Task: estimate the DFT-PBEsol result for AlBN$_{2}$ (P$\bar{4}$m2) ((110)-plane biaxial strain: +2%).
Answer: directionally averaged hole effective mass (harmonic mean) 0.675 m_0, modulus of rigidity (Hill average) 172.5 GPa, Young's modulus (Voigt–Reuss–Hill average) 419.4 GPa, strain energy E$_{s}$ 8.690 meV atom⁻¹ and average in-plane stress (tensile positive) 8.492 GPa